Calculated properties

Compound & Case & Theory & Remark & Result \\
\hline
Ba-substituted polar orthorhombic HfO2 with Ba on 3.12% of cation sites and 1.56% of the O sites vacant to compensate it & (001) film at +1% biaxial strain, one quasi-random Hf31BaO63 cell & r2SCAN+rVV10 & - & effective coordination number of Ba 7.0; mean bond length of Ba 2.599 Å; effective coordination number of Hf 6.6; mean bond length of Hf 2.135 Å; effective coordination number of O 3.3; mean bond length of O 2.135 Å \\
Ba-substituted polar orthorhombic ZrO2 with Ba on 6.25% of cation sites and 3.12% of the O sites vacant to compensate it & stress-free, one quasi-random Zr30Ba2O62 cell & r2SCAN+rVV10 & - & effective coordination number of Ba 6.8; mean bond length of Ba 2.612 Å; effective coordination number of Zr 6.5; mean bond length of Zr 2.140 Å; effective coordination number of O 3.2; mean bond length of O 2.140 Å \\
HfO2 with the monoclinic P21/c structure, Ba acceptors on 6.25% of the cation sublattice, O-site vacancies (3.12%) providing charge compensation & stress-free, one quasi-random Hf30Ba2O62 cell & r2SCAN+rVV10 & - & effective coordination number of Ba 6.2; mean bond length of Ba 2.581 Å; effective coordination number of Hf 6.4; mean bond length of Hf 2.115 Å; effective coordination number of O 3.2; mean bond length of O 2.120 Å \\
Ba-doped antipolar orthorhombic Pbca Hf0.5Zr0.5O2 with 9.38% Ba on the cation sites and 4.69% charge-compensating O vacancies on the O sites & stress-free, one quasi-random Zr15Hf14Ba3O61 cell & r2SCAN+rVV10 & - & effective coordination number of Ba 6.9; mean bond length of Ba 2.601 Å; effective coordination number of Hf 6.4; mean bond length of Hf 2.121 Å; effective coordination number of Zr 6.3; mean bond length of Zr 2.138 Å \\
t-phase ZrO2 (P42/nmc) with 3.12% Ba (cation-site basis) and 1.56% compensating O vacancies (O-site basis) & clamped to the polar phase's (111) plane at +2% biaxial strain, in its own lowest orientation, one quasi-random Zr31BaO63 cell & r2SCAN+rVV10 & the tetragonal cell is distorted, and is tetragonal only on average & effective coordination number of Ba 8.0; mean bond length of Ba 2.628 Å; effective coordination number of Zr 6.5; mean bond length of Zr 2.153 Å; effective coordination number of O 3.3; mean bond length of O 2.157 Å \\
superlattice of alternating (001) layers of rock-salt SrO and BaO & 3 and 1 cation planes in turn, stress-free, space group P4/mmm & r2SCAN+rVV10 & not checked against measurements & effective coordination number of Ba 5.9; largest displacement of Ba from its ideal site 0.00 Å; largest displacement of O from its ideal site 0.11 Å \\
Ba-doped antipolar orthorhombic Pbca ZrO2 with 9.38% Ba on the cation sites and 4.69% charge-compensating O vacancies on the O sites & stress-free, one quasi-random Zr29Ba3O61 cell & r2SCAN+rVV10 & - & effective coordination number of Ba 6.9; mean bond length of Ba 2.607 Å; effective coordination number of Zr 6.5; mean bond length of Zr 2.142 Å; effective coordination number of O 3.2; mean bond length of O 2.145 Å \\
non-polar orthorhombic (Pbcn) HfO2 with Ba on 3.12% of the cation sites and compensating vacancies on 1.56% of the O sites & stress-free, one quasi-random Hf31BaO63 cell & r2SCAN+rVV10 & - & effective coordination number of Ba 6.1; mean bond length of Ba 2.582 Å; effective coordination number of Hf 5.7; mean bond length of Hf 2.078 Å; effective coordination number of O 2.8; mean bond length of O 2.079 Å \\